Co$_{2}$Ni$_{3}$Ru$_{3}$ in P$\bar{4}$m2 / PBEsol / ρ$_{calc}$ 10.73 g/cm³ / average distance from each atom to its closest neighbor 2.521 Å / unit cell dimension a 3.569 Å / c lattice constant 7.254 Å / mean bond length between the Ru site and its 12 nearest neighbours 2.542 Å
Al$_{2}$CoLi in Fm$\bar{3}$m / PBEsol / average DOS within approximately ±0.2 eV of the Fermi level 0.554 states/eV per atom / average electron speed at the Fermi level 5.203 10⁵ m/s
ZrN in P63/mmc, started as P-3m1 / PBEsol (remark: doubtful) / average electron speed at the Fermi level 4.724 10⁵ m/s
B$_{3}$GaN$_{3}$P in Pmm2, 4 GPa / rev-vdW-DF2 / theoretical direct gap E$_{g}$,dir 1.565 eV
Ge$_{4}$PbSi$_{3}$ in Cm / PBE / V/N 24 Å3/atom
tantalum phosphide in I4$_{1}$md / r2SCAN+SOC / elastic tensor component C$_{44}$ 120.3 GPa / Poisson's ratio (Hill) 0.254 / aggregate compressional wave velocity V$_{P}$ 5.833 km/s / transverse wave speed c$_{T}$ in a polycrystalline solid 3.348 km/s / elastic-constant Debye temperature T$_{D}$ 441.5 K
heptascandium decachloride in C2/m, -0.5% (001) biaxial strain / PBEsol / average DOS within approximately ±0.4 eV of the Fermi level 0.565 states/eV per atom / energy difference ΔE with respect to the unstrained lattice 0.205 meV atom⁻¹ / ⟨σ$_{∥}$⟩ (tension positive) -0.285 GPa
SSe$_{2}$Zn$_{3}$ in I$\bar{4}$m2 / PBEsol / CBM effective mass 0.11 m₀